Calculated properties

Within r2SCAN meta-GGA, the orthorhombic Cu<sub>27</sub>Se<sub>16</sub> (001) surface (Pmm2, No. 25) is found to have a surface energy of 0.47 J/m².
Within r2SCAN+rVV10, triclinic Cs<sub>3</sub>K<sub>2</sub>In(CN<sub>2</sub>)<sub>3</sub> (P1, No. 1) is found to have a density of 3.52 g/cm³ and a cohesive energy of 4.42 eV/atom.
PbCd2S3 (P-3m1) was studied in r2SCAN meta-GGA, where its shear modulus equals 31 GPa and its Young's modulus equals 82 GPa.
ZnSeO4 (Pnma) was studied in r2SCAN+rVV10, where its volume equals 12.2 Å³ per atom.
monoclinic Ba<sub>2</sub>TaAs<sub>3</sub> (C2/c, No. 15) was studied in r2SCAN+rVV10, where its volume equals 32.2 Å³ per atom.
the orthorhombic W<sub>3</sub>IrB<sub>3</sub> (114) surface (Cmcm, No. 63) was studied in r2SCAN meta-GGA, where its surface energy equals 2.64 J/m².
orthorhombic CaTiN<sub>2</sub> (Pmc2<sub>1</sub>, No. 26) was studied in DFT (PBEsol), where its density equals 3.35 g/cm³ and its energy above competing phases equals 83 meV/atom.
Within r2SCAN meta-GGA, orthorhombic KC<sub>3</sub>H<sub>3</sub>O<sub>4</sub>N<sub>2</sub>·H<sub>2</sub>O (Pnnm, No. 58) is found to have a calculated band gap of 3.55 eV.
Within r2SCANh, triclinic Ga<sub>16</sub>RhSn<sub>6</sub>SbO<sub>40</sub> (P1, No. 1) is found to have a volume of 11.8 Å³ per atom.
Within the study of adsorption in HSE06+D4 (starting from r2SCAN's structures), the monoclinic CuZn<sub>4</sub>AlS<sub>6</sub> (100) surface (P2<sub>1</sub>, No. 4) is found to have an adsorption energy of CO by HSE06+D4 of -0.65 eV.
rhombohedral La<sub>2</sub>SeS (R-3m, No. 166) was studied in r2SCAN meta-GGA, where its density equals 5.98 g/cm³, its energy above competing phases equals -3 meV/atom, its cohesive energy equals 5.68 eV/atom and its states at Fermi level equals 0.48 per eV per atom.
Within r2SCAN meta-GGA, a neutral oxygen vacancy in trigonal Tl<sub>2</sub>Ir<sub>2</sub>O<sub>7</sub> (P3<sub>1</sub>21, No. 152) is found to have a change of the net moment by a vacancy of -2.54 μB.